DFT results

MoCl₅ adsorbed on Cl-precovered (7.4 nm⁻²) Si-terminated Mo₃Si(110), surface cell area 1.35 nm²
functional: rev-vdW-DF2
remark: the layer rearranges into a higher form than its reference, and a lower one may exist
shortest adsorbate-to-substrate Cl–Mo bond distance: 2.45 Å
shortest adsorbate-to-substrate Cl–Si bond distance: 2.54 Å
longest Mo-Cl bond length in the adsorbate: 2.56 Å